[DFT-PBEsol] monoclinic ordered Hf0.5Zr0.5O2 (Pc): volume per atom = 11.1 Å³ per atom
[DFT-PBEsol] rhombohedral Pb3LaTa3O12 (R3m), +1% uniaxial strain along [0001]: volume per atom = 13.2 Å³ per atom